Simulation summary

r2SCAN run on ordered AgCl₀.₅Br₀.₅(110) surface [Fmm2], 8.1 Å thick layer finished: E_surf = 0.12 J/m^2
PBEsol run on PdAgZn₂(110) surface [Fm3̄m], 4.3 Å thick layer finished: E_surf = 1.15 J/m^2
HSE06 run on Mo₃Co₃Al₂(101̄0) surface [R32], 4.0 Å thick layer (remark: doubtful: it includes the strain energy of another functional's geometry) finished: E_surf = 2.35 J/m^2
LDA run on PdPS [P213], (001) surface, 11.6 Å film (remark: doubtful: it includes the strain energy of another functional's geometry) finished: E_surf = 0.66 J/m^2
r2SCAN run on LaY₃In₂(110) surface [Pmc2₁], 14.0 Å thick layer (remark: doubtful: it includes the strain energy of another functional's geometry) finished: E_surf = 1.06 J/m^2
PET-MAD-S 1.6 (machine-learned potential) run on Mg4ZnIn5 [P4/mmm], (101) surface, 6.3 Å film finished: E_surf = 0.55 J/m^2
PET-OMAD-S (machine-learned potential) run on CaAgBi(101̄0) surface [P6₃mc], 12.5 Å thick layer finished: E_surf = 0.84 J/m^2
PET-OMat-S (machine-learned potential) run on CoI2O6 [P21], (001) surface, 9.3 Å film finished: E_surf = 0.46 J/m^2
PET-OMAD-S (machine-learned potential) run on BaPtAuBi₂(010) surface [P2₁/m], 9.8 Å thick layer finished: E_surf = 0.52 J/m^2
r2SCAN run on Ti4Ru [R-3m], (11-20) surface, 6.6 Å film finished: E_surf = 2.25 J/m^2
HISS run on Hf₄AlP(100) surface [I422], 13.1 Å thick layer (remark: doubtful: it includes the strain energy of another functional's geometry) finished: E_surf = 2.64 J/m^2
HISS+SOC run on SrRh2Ga2 [I4/mmm], (100) surface, 4.3 Å film (remark: doubtful: it includes the strain energy of another functional's geometry) finished: E_surf = 1.41 J/m^2
MACE-MPA-0 (machine-learned potential) run on WCo₃(100) surface [Pmmn], 8.1 Å thick layer finished: E_surf = 2.66 J/m^2
GAM run on Ga₂Al₃As₃Sb₂(100) surface [I4̄m2], 4.2 Å thick layer (remark: doubtful: it includes the strain energy of another functional's geometry) finished: E_surf = 0.36 J/m^2
LDA run on Ca₂AuGa(010) surface [Amm2], 4.1 Å thick layer (remark: doubtful: it includes the strain energy of another functional's geometry) finished: E_surf = 0.83 J/m^2
HSE12s+SOC run on PtNiZn₃(001) surface [C2/c], 8.6 Å thick layer (remark: doubtful: it includes the strain energy of another functional's geometry) finished: E_surf = 1.28 J/m^2